Calculated properties

Calculations on the transition state of the gas-phase ligand exchange Ir(acac)(cod) + AlCl3 → Ir(cod)Cl + Al(acac)Cl2 (singlet path, step 2 of 2; acac: acetylacetonate, cod: 1,5-cyclooctadiene) with ωB97X-D3(BJ) yield a r_Ir–O (bond cleaved in the reaction) of 2.25 angstrom, an Ir–O Mayer BO (bond cleaved in the reaction) of 0.11, a r_Al–Cl (bond cleaved in the reaction) of 2.43 angstrom, an Al–Cl Mayer BO (bond cleaved in the reaction) of 0.56, an iridium–chlorine distance for the bond that the reaction forms of 2.38 angstrom and a Mayer bond order (MBO) of the Ir–Cl bond created during the reaction of 0.53.
Calculations on a Zr atom (in C9H17N2O3Zr; bonded to 2 N and 3 C, and to O of the surface) of the adsorbed product of the step O-Zr(C5H5)(NMe2)2* + O3 → O-Zr(NMe2)2(C5H5O3)* (earlier: ZrCp(NMe2)3 binds at O-H and loses NMe2 as HNMe2) on hydroxylated α-cristobalite SiO₂(101) (single silanols, 4.9 OH/nm²) (at a coverage of 0.61/nm²) with PBEsol ΔSCF on r2SCAN+rVV10 geometries (remark: not checked against measurements; the product may have lower forms; less sure for a transition metal in a compound) yield a shift in Zr 3d5/2 binding energy from Zr bonded to 3 N and 5 C in gas-phase ZrCp(NMe2)3 of 0.66 eV.
Calculations on an In atom (with a share of the trapped electrons; neighbours O at 2.18, 2.18, 2.19 and 2.37 Å; nearest metal Ga at 2.68 Å; 1.85 Å from the defect) at an O vacancy holding one H (charge -1; as H on metal; the missing O was bonded to 1 In, 2 Ga and 1 Zn; nearest metals Ga at 1.8 Å, In at 1.9 Å, Ga at 2.3 Å, Zn at 2.3 Å and Ga at 3.5 Å) in amorphous In-Ga-Zn-O (In:Ga:Zn = 3:2:1) with r²SCAN (remark: not checked against measurements; a learned potential made the glass; metals trap two of the electrons, and in HSE06 such forms are almost never as stable as charge +1; without the cell's charged background, about 0.2 eV higher per unit of positive charge; with the core hole its sign may differ) yield an initial-state indium 1s core-electron binding energy minus its mean value in the film without defects of 0.30 eV and a defect-induced initial-state shift in the In 1s binding energy of the same atom of 0.20 eV.
With optB88-vdW on rev-vdW-DF2 geometries, we obtain for an ordered monolayer of the alcohol C12H26O (R-OH → RO* + ½ H2, R = dodecyl) on unmodified TiN (100) surface (Γ = 3.2 molecules nm⁻², 2/cell) (remark: not checked against measurements) a SAM formation energy per molecule vs the unfunctionalized surface and gas-phase precursor (negative if exothermic) of -2.76 eV.
With HSE06, we obtain for interstitial O in amorphous In-Zn oxide (In:Zn = 1:2) (mean over sites, Fermi level at the conduction band minimum, against ½O2) (remark: a learned potential made the glass; not checked against measurements, and a related check on crystals missed) a defect formation energy, q = -2 of -0.65 eV.
Calculations on Al(100) slab, initially bare, with Br surface coverage of 6.3 atoms per square nanometre (cell area 1.27 nm²) with r2SCAN+rVV10 (remark: a rebuilt layer, which a real surface needn't reach; this method missed its lab check on level shifts) yield a surface work function of 5.59 eV and a work function change relative to the unmodified surface of 1.17 eV.
With rev-vdW-DF2//r2SCAN+rVV10, we obtain for the reaction Hf* + 4 F* + 3 Si(CH3)3(OCH3)(g) → Hf vacancy + HfF(OCH3)3(g) + 3 SiF(CH3)3(g) at a top Hf atom (originally bonded to 6 F) on HfF₄(1̄11) (cell area 1.78 nm²) (remark: r2SCAN+rVV10 missed its lab check on which materials etch) an energy of the overall reaction per atom removed of 2.07 eV.
Calculations on an O atom (bonded to 3 Ga; 2.82 Å from the defect) at an O vacancy with one H 3.6 Å away (charge -1; as H on metal; the missing O was bonded to 2 Ga and 1 Zn; the metals nearest to the vacant site are Ga at 1.5 Å, Ga at 1.6 Å, Zn at 2.1 Å, Ga at 3.2 Å and Ga at 3.2 Å) in amorphous Ga-Zn oxide (Ga:Zn = 2:1) with LAK on r2SCAN geometries (remark: such values missed their lab check; a learned potential made the glass; metals trap two of the electrons; includes a lasting rearrangement of the glass) yield a NQCC C_Q for ¹⁷O of 5.88 MHz.
Calculations on a short-circuited TiN(111)/HfO₂(001)/TiN(111) capacitor with a polar Pca2_1 film and Ti-terminated electrodes (8 cation planes thick, rock-salt TiN strained to fit the film, abrupt single-domain model, polarization counted from cubic fluorite, with 1/2 O removed and 1/2 N added for each outermost cation at its top interface, polarized away from the top interface) with r2SCAN+rVV10 (remark: not checked against measurements) yield an electron barrier shift ΔΦ_e at the upper interface (nonstoichiometric minus stoichiometric) of 0.40 eV.
Calculations on Al(Hf)–Hᵢ in HZO (HfZrO₄) (Pc) (polar orthorhombic phase, Hf and Zr in alternate (001) planes, charge -1, spin 1/2, about C1 symmetry, nucleus: Zr with 7 O at 2.04 to 2.31 Å, 3.55 Å from the atom with the most spin) with PBEsol on HSE06 geometries (remark: not checked against measurements; this charge is never the stable one) yield a ⁹¹Zr quadrupole coupling constant C_Q of 20.7 MHz.
Calculations on the band of the Hf-O stretch of OH bonded to two Hf (mixed with the bend of OH bonded to two Hf; 2 modes per cell) at the reacting site after the step O-H* + TaCl5 → O-TaCl4* + HCl on hydroxylated monoclinic HfO2(-111), with 2.3 terminal OH and 2.3 bridging OH per nm² (1.3 nm² cell) with PBEsol (remark: such values missed their lab check in r2SCAN+rVV10; the product may have lower forms; less sure, as it couples to atoms that were held) yield a harmonic band position averaged over modes with intensities as weights of 512 cm⁻¹.
With r²SCAN, we obtain for InAlP2 (P-4m2) with S on 6.25% of the P sites (1.4×10²¹ cm⁻³) (ordered alloy, periodic array of neutral dopants, at the undoped r2SCAN lattice, no spin-orbit coupling) (remark: the same calculation in HSE06 missed its lab check; the sampled k-points may miss some valleys) an optical effective mass of the conduction electrons of 0.444 m_0 and an unscreened Drude plasma energy of 2.06 eV.
With CCSD(T)//ωB97X-D3(BJ), we obtain for the gas-phase dissociative ionization e⁻ + AsH(NEtMe)2 → AsH(NEtMe) + NEtMe⁺ (rearranged) + 2 e⁻ (remark: not checked against measurements) a reaction threshold energy from thermochemistry at 0 K of 7.58 eV.
Calculations on the reaction TaH3(NH3)Cp2* → TaH3Cp2* + NH3* on N-terminated ε-TaN(10-11) with rev-vdW-DF2 (remark: this method puts whole depositions too far uphill; an adsorbate's ring lies on the surface, and has nearly left its metal) yield a reaction energy for separately adsorbed reactants and products of -1.56 eV.
With rev-vdW-DF2, we obtain for gaseous TiC20H40O5 in the saturated vapor over solid Ti2(thd)2(OiPr)6 (molecular crystal, space group P1̄, 1 formula unit per primitive cell, hypothetical, built from the Hf analogue's crystal structure with Hf swapped out, one ordered configuration of a disordered crystal) (remark: this method missed its lab check on differences between like compounds; melting and decomposition are ignored; this method overstates metal-organics' vapor pressures, on average over tenfold; a very soft mode may overstate the entropy and pressure; this functional's sublimation energies depend on the pseudopotentials) a mole fraction x at the 1 Torr vapor-pressure temperature of 1.
Calculations on anatase TiO₂ (I41/amd) with Ge at 1.56% of the Ti positions and a dopant density of 4.6 × 10²⁰ /cm³ (ordered neutral dopants, r2SCAN lattice parameters of the pristine host, site symmetry -42m) with r²SCAN (remark: not checked against measurements) yield an average Ge nearest-neighbor distance of 1.894 angstrom, a smallest first-neighbour distance around germanium of 1.891 angstrom, a length of the longest bond between germanium and its nearest neighbours of 1.896 angstrom, an off-site displacement of the germanium atom of 0.00 angstrom and an average nearest-neighbor distance of the replaced atom in the undoped crystal of 1.951 angstrom.
With PBEsol, we obtain for the band of the wag of NH2 bonded to Hf and Si (the highest in wavenumber of 3 such; one mode per cell) at the reacting site after the step N-HfCl3* + N2H4 → N-HfCl2(NHNH2)* + HCl (earlier: HfCl4 binds at N-H and loses Cl as HCl) on β-Si₃N₄(0001) surface terminated with 6.0 NH₂ and 6.0 NH per nm² (simulation cell of 1.5 nm²) (remark: not checked against measurements; the product may have lower forms; rough, from few k-points) an IR intensity per cell summed over both in-plane directions of 210 km/mol.
Calculations on a C atom (in C2H5Ga; bonded to 2 H, C and Ga) of reacted GaEt3 (split into C2H5Ga (on Pd) and 2 × C2H5 (on Pd)) on pristine Pd(111) (at a coverage of 0.95/nm²) with PBEsol ΔSCF on r2SCAN+rVV10 geometries (remark: its lab check passed, but had no case like this; other products may be lower) yield a C 1s BE (vs. E_F, one-point calibration to experiment) of 283.81 eV.
Calculations on the Rh(Ga) defect in beta-gallium oxide (octahedral Ga site, neutral charge state, defect concentration 1 × 10²⁰ cm⁻³, directionally averaged) with HSE06 (partly with r2SCAN force constants) + T-matrix and Boltzmann transport (remark: the same calculation in r2SCAN missed its lab check) yield a lattice thermal conductivity κ_L at 200 K of 26.1 W/mK, a lattice thermal conductivity κ_L at 400 K of 11.4 W/mK and a lattice thermal conductivity κ_L at 600 K of 7.42 W/mK.
Calculations on the gas-phase ligand exchange BHBr2 + BH3 → BH2Br + BH2Br with ωB97X-D3(BJ) yield a B–Br bond distance (reacting bond, first reactant) of 1.89 angstrom, a Mayer bond index for the B-Br bond that reacts in the first reactant of 1.34, a Hirshfeld partial charge on the B atom of the first reactant of 0.12 e, a length of the boron–hydrogen bond that reacts in the second reactant of 1.20 angstrom, a Mayer bond order of the second reactant's reacting boron–hydrogen bond of 0.98 and a q_Hirshfeld(B) in reactant 2 of 0.18 e.
Calculations on a gain peak (mostly the antisymmetric deformation of CH3 bonded to Si) in the infrared difference spectrum (after less before, reacting groups only, field normal to the surface, 20 cm-1 line width) of the step SiH3CH3(g) → SiH2CH3* + H* (at the two atoms of one dimer (bare Ge and bare Ge)) on clean (2 × 1) Ge(001) surface (simulation cell of 2.6 nm²) with r2SCAN+rVV10 (remark: the product may have lower forms) yield a wave number (harmonic) of 1441 cm⁻¹.
Calculations on an In atom (with a share of the trapped electrons; neighbours O at 2.06, 2.14, 2.21 and 2.24 Å; nearest metal Zn at 2.73 Å; 5.04 Å from the defect) at interstitial H (charge -1; as a hydroxyl; nearest metals Zn at 2.3 Å, Zn at 2.4 Å, Zn at 2.7 Å, In at 2.7 Å and In at 3.0 Å) in amorphous In-Zn-O with In:Zn = 2:1 with r²SCAN (remark: not checked against measurements; a learned potential made the glass; it may ionize in a larger cell; metals trap two of the electrons, and in HSE06 such forms are almost never as stable as charge +1; without the cell's charged background, about 0.2 eV higher per unit of positive charge; with the core hole its sign may differ) yield an initial-state indium 1s core-electron binding energy minus its mean value in the film without defects of 0.02 eV and a defect-induced initial-state shift in the In 1s binding energy of the same atom of 0.06 eV.
Calculations on Ti(N(CH₃)₂)4/SiH₃CH₃ thermal ALD of TiSi₂ on Si-terminated C49-TiSi₂(021) (a < c < b setting) (doses: 10 Pa for 2 s then 100 Pa for 10 s, with 5 s purges) with a mean-field microkinetic model on optB88-vdW//rev-vdW-DF2 (worse than guessing on published processes) (remark: this model missed its lab check; the model has no sink for the precursor's carbon, so any that stays limits growth; saturation is unsure, as dense layers rebuild the surface; no growth of TiSi2, with solid TiN favoured; that may be false, as this functional puts deposition too far uphill) yield a net growth per cycle (GPC) of Si at 200 °C of 0.00 atoms/nm² and a net growth per cycle (GPC) of Ti at 200 °C of 0.00 atoms/nm².
With ωB97M-V//ωB97X-D3(BJ), we obtain for the complex between the products NbH₃F₂ and HF of the gas-phase NbH₂F₃ + H₂ protolysis (multiplicity: singlet) (remark: not checked against measurements) a relative enthalpy at 298 K (vs. separated reactants) of 82.2 kJ mol⁻¹.